Calculated properties

| Crystal | Space group | Theory | Average volume per atom [Å³ per atom] |
|---|---|---|---|
| In3Sn | Cmmm, No. 65 | DFT-PBE | 28 |